Q: What does LDA give for monoclinic YGaAl2N4 (yttrium gallium aluminum nitride) (Cm) (in the InGaAl2N4 lattice)?
A: The computed energy band gap is 2.5 eV.

Q: What does PBEsol give for monoclinic SnGe2Se3 (Cm)?
A: The computed energy band gap is 0.0 eV.